DFT results

Compound; Case; Functional; Remark; Segregation energy from a substitutional site in bulk W (negative if bound) [eV]
rhenium solute at the Σ3[1-10](111) symmetrical tilt grain boundary in body-centered cubic tungsten; lowest-energy interstitial site, one solute atom per 0.70 nm²; r2SCAN meta-GGA; this method missed its lab check; 0.46